Crystal	Space group	System	Method	Remark	Result
SnAgNi₂	Fm-3m	biaxial ε_∥ = +1.6%, (111) plane	PBEsol	-	DOS(E_F) 0.566 states/eV per atom; mean magnitude of the group velocity on the Fermi surface 6.212 10⁵ m/s; strain energy per atom 6.332 meV per atom; avg. in-plane stress (+ = tension) 4.386 GPa
FeTiLa₂O₆	P4/mmm	5 GPa	r²SCAN+rVV10	-	DOS(E_F) 0.225 states/eV per atom; spin polarization near the Fermi level -61.17 %
InSb	P6₃/mmc	-	PBE	-	DOS(E_F) 0.532 states/eV per atom; mean magnitude of the group velocity on the Fermi surface 8.433 10⁵ m/s; ΔE relative to the ZB phase 168.0 meV per atom
MnSnBa₂O₆	P4/mmm	-	PBE	not the ground state	DOS(E_F) 0.148 states/eV per atom; spin polarization near the Fermi level 99.99 %; maximum local spin moment 2.480 μ_B
MoSiC₂	P-4m2	-	RPBE	-	DOS(E_F) 0.685 states/eV per atom; mean magnitude of the group velocity on the Fermi surface 3.943 10⁵ m/s
CeGd₃O₄	Amm2	10 GPa	PBE	-	DOS(E_F) 0.795 states/eV per atom; spin polarization near the Fermi level -19.86 %; maximum local spin moment 6.808 μ_B
gamma′-Fe₄C	Pm-3m	-	LDA	-	DOS(E_F) 1.188 states/eV per atom; spin polarization near the Fermi level -81.02 %; maximum local spin moment 3.036 μ_B
AgAl	Pmmn	+2.4% biaxial strain in the (010) plane, other dimensions held	r2SCAN	-	DOS(E_F) 0.240 states/eV per atom
Sn2CGe	P-4m2	-	PBE	-	DOS(E_F) 0.132 states/eV per atom
Bi₂HfSrSb₄	P4/mmm	biaxial ε_∥ = +2%, (001) plane	r2SCAN	doubtful	DOS(E_F) 0.528 states/eV per atom
Al₂PdRu	P4/mmm	-	r2SCAN	-	DOS(E_F) 0.184 states/eV per atom; mean magnitude of the group velocity on the Fermi surface 8.217 10⁵ m/s
TiSiTe₂	Pmm2	-	PBE	-	DOS(E_F) 0.517 states/eV per atom
HfZr3N4	P4/mmm	-	PW91	-	DOS(E_F) 0.315 states/eV per atom
simple cubic Sb	-	0.5 GPa	AM05	-	DOS(E_F) 0.457 states/eV per atom; mean magnitude of the group velocity on the Fermi surface 16.56 10⁵ m/s
AlInC	F-43m	-	PBEsol	-	DOS(E_F) 0.282 states/eV per atom
BAlAsSb	Pmm2	-	r²SCAN+rVV10	-	DOS(E_F) 0.027 states/eV per atom